rev-vdW-DF2 run on α-cristobalite SiO2(101) with a single-silanol density of 4.9 nm⁻², band of the Si-O stretch of O bonded to Hf and Si (mixed with the Hf-O stretch of O bonded to Hf and Si; one mode per cell) at the reacting site before the step Hf-O-H* + SiH(NMe2)3 → Hf-O-SiH(NMe2)2* + HNMe2 (earlier: HfCl4 binds at O-H and loses Cl as HCl, then H2O replaces the grafted group's Cl with OH, releasing HCl (three times)), 1.6 nm² cell (remark: not checked against measurements) finished: IR intensity per cell with the field normal to the surface = 360 km/mol